Calculated properties

| compound | space group | case | theory | remark | bulk resistivity at room temperature [micro-ohm cm] |
|---|---|---|---|---|---|
| tetragonal CuRh2 | #139 | - | GGA-PBEsol | - | 12.7 |
| monoclinic TaNbMoSi6 | #3 | - | r²SCAN | - | 46.1 |
| trigonal Zr2CN | #156 | on the lattice of Ti2CN | r²SCAN | - | 8.5 |
| cubic CaCd3 | #221 | - | GGA-PBEsol | doubtful | 16.6 |
| tetragonal CaCo2SiGe | #107 | - | r²SCAN | - | 12.6 |
| monoclinic Ta2WN3 | #8 | - | r²SCAN | - | 37.8 |
| AgTaWMo | Cmm2 | - | r²SCAN | - | 21.8 |
| orthorhombic TiTaWMo | #47 | - | GGA-PBEsol | - | 13.3 |
| orthorhombic NbRu3RhAl3 | #38 | - | r²SCAN | - | 13.1 |
| ScZrSnN | P-3m1 | - | r²SCAN | - | 21.7 |
| W6MoSn | Pm-3 | - | GGA-PBEsol | - | 36.1 |
| tetragonal ScZr2Al | #119 | - | GGA-PBEsol | - | 61.4 |